According to DFT-r2SCAN, a Cl dopant on an O site (Cl(O)) in cubic Sc₂O₃ (Ia3̄, #206) has a nearest-neighbour Cl–Sc distance, charge state 0 of 2.36 Å, a Cl displacement from the ideal lattice site, charge state 0 of 0.29 Å, a nearest-neighbour Cl–Sc distance, charge state -1 of 2.37 Å and a Cl displacement from the ideal lattice site, charge state -1 of 0.28 Å.